Task: estimate the r²SCAN+rVV10 result for a gamma-sulfur trioxide trimer(201) slab (space group Pna2_1).
Answer: surface energy σ 0.13 J m⁻²

Task: estimate the r²SCAN+rVV10 result for an YZnSn(10-14) slab (space group P6_3/mmc).
Answer: workfunction 4.21 eV

Task: estimate the Boltzmann equation in r²SCAN, with O's mass set to 64 result for CoPt3O6 (space group Cmmm) (temperature: 300, mass of: O, mass: 64.0) (remark: without scattering by spins).
Answer: b-direction κ_ph at room temperature from the Peierls–Boltzmann equation at the r²SCAN level, with one element assigned a different atomic mass 12.22 W/m-K and r²SCAN Boltzmann transport lattice thermal conductivity κ_lat along c at room temperature with an artificial mass for one element 22.27 W/m-K

Task: estimate the Boltzmann equation in r²SCAN result for Zn2Ga2O5 (space group R3m).
Answer: r2SCAN BTE coherent share of κ_lat at room temperature 4.00 %, κ_L anisotropy (max/min) at room temperature from the r²SCAN phonon BTE 1.18, κ_lat along the lowest-conductivity axis (T = 300 K, r²SCAN) 9.20 W/m-K, mean relative spectral width of the phonon modes at room temperature from Boltzmann transport theory at the r²SCAN level 3.00 % and mean κ_lat at room temperature obtained by solving the phonon Boltzmann equation with r2SCAN force constants 10.26 W/m-K